Computed values

r2SCAN+rVV10 run on TaSb₂(101̄) [C2/m] on a MoS₂(0001) [P6₃/mmc] substrate (remark: this method failed a lab check: work of separation) finished: work of separation per unit area = 0.30 J m⁻²